the reaction Ru(CH2CHCHCH2)(PhEt)* → Ru(cyclo[C(CHCH3)CHCHCHCHCH])(CH2CHCHCH2)* + H* on Ru(0001) precovered with 7.5 O per nm² (1.59 nm² cell, PhEt: ethylbenzene) was studied in rev-vdW-DF2, where its C–H distance in the transition state, breaking bond equals 1.56 Å, its magnitude of the imaginary vibrational wavenumber at the saddle point, slab kept rigid equals 874 1/cm, its Bader charge on the adsorbate in the transition state (net) equals 0.13 e and its zero-point energy correction to the forward activation energy equals -0.13 eV. Within rev-vdW-DF2, the reaction cyclo[CCCHCHCHCH]* → cyclo[CCCCHCHCH]* + H* on Si/Ti-terminated C54-TiSi₂(131) (axes a < b < c) is found to have a C–H distance in the transition state, breaking bond of 1.82 Å, a magnitude of the imaginary vibrational wavenumber at the saddle point, slab kept rigid of 628 1/cm, a Bader charge on the adsorbate in the transition state (net) of -2.52 e and a zero-point energy correction to the forward activation energy of -0.18 eV. the reaction TaCp(CO)4* → Ta(cyclo[CCHCHCHCH])(CO)4* + H* on N-terminated ε-TaN(10-11) was studied in rev-vdW-DF2 (remark: a lower path, on which other bonds change too, may exist), where its C–H distance in the transition state, breaking bond equals 1.40 Å, its magnitude of the imaginary vibrational wavenumber at the saddle point, slab kept rigid equals 1082 1/cm, its Bader charge on the adsorbate in the transition state (net) equals -1.75 e and its zero-point energy correction to the forward activation energy equals -0.11 eV. the reaction CH3OH* → CH2OH* + H* on Rh(111) precovered with 11.9 O per nm² (1.01 nm² cell) was studied in rev-vdW-DF2 (remark: the barrier may be too high, as the path starts above the reactants' lowest state), where its C–H distance in the transition state, breaking bond equals 1.65 Å, its magnitude of the imaginary vibrational wavenumber at the saddle point, slab kept rigid equals 847 1/cm, its Bader charge on the adsorbate in the transition state (net) equals 0.24 e and its zero-point energy correction to the forward activation energy equals -0.17 eV. N(CH₃)₂(ads) → CH₃NCH₂(ads) + H(ads) on Mo₃Si(110) (Si termination, Si precoverage 11.8 nm⁻²) (supercell area of 1.35 nm²) was studied in rev-vdW-DF2 (remark: the barrier may be too low, as DFT didn't follow the whole path), where its C–H distance in the transition state, breaking bond equals 2.10 Å, its magnitude of the imaginary vibrational wavenumber at the saddle point, slab kept rigid equals 68 1/cm, its Bader charge on the adsorbate in the transition state (net) equals -0.87 e and its zero-point energy correction to the forward activation energy equals -0.15 eV. Within rev-vdW-DF2, the reaction CoCp2* → Co(cyclo[CCHCHCHCH])(Cp)* + H* on Co/Si-terminated CoSi(100) precovered with 10.2 H per nm² (1.56 nm² cell) is found to have a C–H distance in the transition state, breaking bond of 1.56 Å, a magnitude of the imaginary vibrational wavenumber at the saddle point, slab kept rigid of 674 1/cm, a Bader charge on the adsorbate in the transition state (net) of 0.30 e and a zero-point energy correction to the forward activation energy of -0.12 eV. Within rev-vdW-DF2, the reaction Ni(EtCp)2* → Ni(cyclo[C(CHCH3)CHCHCHCH])(EtCp)* + H* on Al/Ni-terminated NiAl(110) precovered with 11.0 H per nm² (1.64 nm² cell) is found to have a C–H distance in the transition state, breaking bond of 1.74 Å, a magnitude of the imaginary vibrational wavenumber at the saddle point, slab kept rigid of 650 1/cm, a Bader charge on the adsorbate in the transition state (net) of -0.08 e and a zero-point energy correction to the forward activation energy of -0.19 eV. Within rev-vdW-DF2, Ir(100): cyclo[CCHCHCHCHCH]* → cyclo[CCCHCHCHCH]* + H* is found to have a C–H distance in the transition state, breaking bond of 1.44 Å, a magnitude of the imaginary vibrational wavenumber at the saddle point, slab kept rigid of 662 1/cm, a Bader charge on the adsorbate in the transition state (net) of -0.29 e and a zero-point energy correction to the forward activation energy of -0.12 eV. *CH₃NH₂ → *CH₂NH₂ + *H on Ni₂Al₃(10-11) (Al-terminated) was studied in rev-vdW-DF2, where its C–H distance in the transition state, breaking bond equals 1.50 Å, its magnitude of the imaginary vibrational wavenumber at the saddle point, slab kept rigid equals 1349 1/cm, its Bader charge on the adsorbate in the transition state (net) equals -0.88 e and its zero-point energy correction to the forward activation energy equals -0.20 eV. Within rev-vdW-DF2, the reaction CHCC* → CCC* + H* on Al-terminated D023-ZrAl₃(110) is found to have a C–H distance in the transition state, breaking bond of 1.70 Å, a magnitude of the imaginary vibrational wavenumber at the saddle point, slab kept rigid of 1061 1/cm, a Bader charge on the adsorbate in the transition state (net) of -3.05 e and a zero-point energy correction to the forward activation energy of -0.14 eV. Within rev-vdW-DF2, the elementary step *CH₃CHCHC → *CH₃CCHC + *H over Sc/Si-terminated ScSi(010) (lattice parameters ordered c < a < b) is found to have a C–H distance in the transition state, breaking bond of 1.67 Å, a magnitude of the imaginary vibrational wavenumber at the saddle point, slab kept rigid of 1011 1/cm, a Bader charge on the adsorbate in the transition state (net) of -2.22 e and a zero-point energy correction to the forward activation energy of -0.16 eV. the decomposition of chemisorbed or physisorbed Ti(CH₃) to surface-bound Ti(CH₂) and H on Si/Ti-terminated Ti₅Si₃(0001) was studied in rev-vdW-DF2 (remark: the program warned about an electronic state), where its C–H distance in the transition state, breaking bond equals 1.37 Å, its magnitude of the imaginary vibrational wavenumber at the saddle point, slab kept rigid equals 796 1/cm and its zero-point energy correction to the forward activation energy equals -0.13 eV. Within rev-vdW-DF2, the reaction Co(acac)2* → Co(CH3C(O)CHC(CH2)O)(acac)* + H* on Si-terminated CoSi2(111) precovered with 16.1 Si per nm² (1.49 nm² cell, acac: acetylacetonate) is found to have a C–H distance in the transition state, breaking bond of 1.71 Å, a magnitude of the imaginary vibrational wavenumber at the saddle point, slab kept rigid of 669 1/cm, a Bader charge on the adsorbate in the transition state (net) of -1.05 e and a zero-point energy correction to the forward activation energy of -0.12 eV. Within rev-vdW-DF2, the reaction Me-amd* + O* → CH3NC(CH3)NCH2* + OH* on Cu(111) (Me-amd: N,N'-dimethylacetamidinate) is found to have a C–H distance in the transition state, breaking bond of 1.45 Å, a hydrogen-oxygen distance in the activated complex (bond being formed) of 1.16 Å, a magnitude of the imaginary vibrational wavenumber at the saddle point, slab kept rigid of 1192 1/cm, a Bader charge on the adsorbate in the transition state (net) of -1.08 e and a zero-point energy correction to the forward activation energy of -0.16 eV. Within rev-vdW-DF2, the reaction chd* → cyclo[CH2CHCHCHCHCH]* + H* on Al/Ru-terminated RuAl(110) (chd: 1,3-cyclohexadiene) is found to have a C–H distance in the transition state, breaking bond of 1.46 Å, a magnitude of the imaginary vibrational wavenumber at the saddle point, slab kept rigid of 604 1/cm, a Bader charge on the adsorbate in the transition state (net) of -0.65 e and a zero-point energy correction to the forward activation energy of -0.12 eV. Within rev-vdW-DF2, the cleavage of CH₃CNCH₃* into CH₃CNCH₂* and H* on the Al/Cu-terminated (101) surface of θ-phase CuAl₂ is found to have a C–H distance in the transition state, breaking bond of 1.79 Å, a magnitude of the imaginary vibrational wavenumber at the saddle point, slab kept rigid of 630 1/cm, a Bader charge on the adsorbate in the transition state (net) of -1.66 e and a zero-point energy correction to the forward activation energy of -0.17 eV. Within rev-vdW-DF2, the splitting of surface-bound CHCCHCC into surface-bound CCCHCC and H on the Al/Co-terminated (110) face of CoAl already carrying 3.3 adsorbed iodine atoms per square nanometer (supercell area of 0.91 nm²) (remark: the barrier may be too high, as the path starts above the reactants' lowest state) is found to have a C–H distance in the transition state, breaking bond of 1.52 Å, a magnitude of the imaginary vibrational wavenumber at the saddle point, slab kept rigid of 673 1/cm, a Bader charge on the adsorbate in the transition state (net) of -1.81 e and a zero-point energy correction to the forward activation energy of -0.14 eV. HCHO* → HCO* + H* on Mo(110) already carrying 1.7 × 10¹⁴ C₆H₆/cm² (supercell area of 1.75 nm²) was studied in rev-vdW-DF2, where its C–H distance in the transition state, breaking bond equals 1.59 Å, its magnitude of the imaginary vibrational wavenumber at the saddle point, slab kept rigid equals 964 1/cm, its Bader charge on the adsorbate in the transition state (net) equals -1.18 e and its zero-point energy correction to the forward activation energy equals -0.12 eV. Within rev-vdW-DF2, the reaction Nb(CH3)3Cl2* → Nb(CH2)(CH3)2Cl2* + H* on Si-terminated NbSi2(10-12) precovered with 6.5 CH3 per nm² (1.53 nm² cell) (remark: the barrier may be far too high, as the path may not begin at the reactant's lowest pose; the saddle has no imaginary mode on a rigid slab; the surface itself rearranges; the layer rearranges into a higher form than its reference, and a lower one may exist; may include a further rebuilding of the surface) is found to have a C–H distance in the transition state, breaking bond of 1.91 Å, a Bader charge on the adsorbate in the transition state (net) of -1.80 e and a zero-point energy correction to the forward activation energy of -0.01 eV. the surface reaction CCHCHCHCHC_ads → CCHCHCCHC_ads + H_ads on tetragonal MoSi₂(110) terminated by both Mo and Si atoms was studied in rev-vdW-DF2 (remark: the barrier may be too low, as DFT didn't follow the whole path), where its C–H distance in the transition state, breaking bond equals 1.58 Å, its magnitude of the imaginary vibrational wavenumber at the saddle point, slab kept rigid equals 717 1/cm, its Bader charge on the adsorbate in the transition state (net) equals -3.75 e and its zero-point energy correction to the forward activation energy equals -0.16 eV. the reaction Pt(CH2CHCH2)2* → Pt(CH2CHCH2)(CH2CHCH)* + H* on Si-terminated PtSi(011) (axes b < a < c) precovered with 3.8 N(CH3)2 per nm² (supercell area of 1.58 nm²) was studied in rev-vdW-DF2, where its C–H distance in the transition state, breaking bond equals 1.66 Å, its magnitude of the imaginary vibrational wavenumber at the saddle point, slab kept rigid equals 450 1/cm, its Bader charge on the adsorbate in the transition state (net) equals -1.42 e and its zero-point energy correction to the forward activation energy equals -0.19 eV. Within rev-vdW-DF2, Pt(111): cyclo[CCCH₂CHCCHCH₂CH]* → cyclo[CCCHCH₂CHCCHCH]* + H* is found to have a C–H distance in the transition state, breaking bond of 1.35 Å, a magnitude of the imaginary vibrational wavenumber at the saddle point, slab kept rigid of 662 1/cm, a Bader charge on the adsorbate in the transition state (net) of -0.06 e and a zero-point energy correction to the forward activation energy of -0.18 eV. Within rev-vdW-DF2, the reaction tmm* → CH2C(CH)CH2* + H* on Hf/N-terminated HfN(100) (tmm: trimethylenemethane) is found to have a C–H distance in the transition state, breaking bond of 1.94 Å, a magnitude of the imaginary vibrational wavenumber at the saddle point, slab kept rigid of 747 1/cm, a Bader charge on the adsorbate in the transition state (net) of -1.64 e and a zero-point energy correction to the forward activation energy of -0.17 eV.